Calculated properties

crystal	system	method	remark	log10 of the rate per molecule in s⁻¹ under 100 Pa of the co-reactant (200 °C)	log10 of the rate per molecule in s⁻¹ under 100 Pa of the co-reactant (300 °C)	log10 of the rate per molecule in s⁻¹ under 100 Pa of the co-reactant (400 °C)
gas-phase reaction Co(iPr-amd)2 + HF → CoF(iPr-amd) + HiPr-amd	iPr-amd: N,N'-diisopropylacetamidinato	transition-state theory on PBE0-D3(BJ)	not checked against measurements; the saddle lies below the separated products; the reactants first form a complex; the barrier from the reactants' complex may be much higher	6.5	5.7	5.1
gas-phase reaction Ni(dmamp)2 + NH3 → Ni(NH2)(dmamp) + Hdmamp	dmamp: 1-dimethylamino-2-methyl-2-propoxo	transition-state theory on ωB97M-V//PBE0-D3(BJ)	not checked against measurements; the saddle lies below the separated products; a ground state's spin is unsure; spin-contaminated; the products need a change of spin; the barrier from the reactants' complex may be much higher	-6.3	-4.8	-3.6
gas-phase reaction Ta(OtBu)5 + H2O → Ta(OH)(OtBu)4 + tBuOH	-	transition-state theory on ωB97M-V//PBE0-D3(BJ)	not checked against measurements; the saddle lies below the separated products; the reactants first form a complex; the barrier from the reactants' complex may be much higher	3.8	3.4	3.2
the gas-phase reaction OsCp2 + HF → OsCpF + CpH	-	transition-state theory on PBE0-D3(BJ)	not checked against measurements; the saddle lies below the separated products; the barrier from the reactants' complex may be much higher	-18.2	-13.4	-10.7